Computed values

- Mo2CSi (P-6m2): LDA density of states within about 0.4 eV of the Fermi energy 0.489 states/eV per atom
- BaNiGe (Pnma), germanium-site silicon, 1 out of 8: GGA-PBEsol density of states within about 0.4 eV of the Fermi energy 0.596 states/eV per atom